crystal & case & method & remark & energy of the initial state with respect to a lone neutral passivated site and a free NH$_{3}$ molecule [eV] & saddle-point energy measured from the neutral passivated site and a gas-phase NH$_{3}$ molecule at infinite separation [eV] & final-state energy minus the summed energies of the separate neutral passivated site and gas-phase NH$_{3}$ molecule [eV] \\
\hline
a Si dangling bond (backed by two O and one Si) near the interface of SiO2 on Si(001) (model 2) & 0.9 Å into the amorphous SiO2 from interface 1, total charge 0, reaction: Si-H + NH3 → Si-NH2 + H2 & r²SCAN & one path at one site in one model; not checked against measurements & -0.20 & 1.03 & 0.26 \\